Computed values

When Ti3IrSi4 [Pm] is calculated with SevenNet-l3i5 (machine-learned potential), the E_form is -0.68 eV per atom.
We ran SevenNet-l3i5 (machine-learned potential) on trigonal Cs6Cu2SO [P-3m1] and found that its E_form is -0.30 eV per atom.
When SnGeSb4Se4Te4 [Cm] is calculated with optB88-vdW, the E_form is -0.21 eV per atom.
When cubic GeFe2O4 [Fd-3m] is calculated with SCAN (remark: doubtful: it includes the strain energy of another functional's geometry), the E_form is -1.59 eV per atom.
We ran PBE on AuCuSn2 [Imm2] (remark: doubtful: it includes the strain energy of another functional's geometry) and found that its E_form is -0.03 eV per atom.
We ran PBE+D3(BJ) on an ultrathin sheet of 1T-TiTe2 (number of layers: 1) and found that its E_form is -0.55 eV per atom.
We ran MS2 on orthorhombic Ti5NiBSi2 [Amm2] (remark: doubtful: it includes the strain energy of another functional's geometry) and found that its E_form is -0.57 eV per atom.
When orthorhombic CSi2 [Imma] is calculated with r2SCAN (remark: doubtful: it includes the strain energy of another functional's geometry), the E_form is 0.51 eV per atom.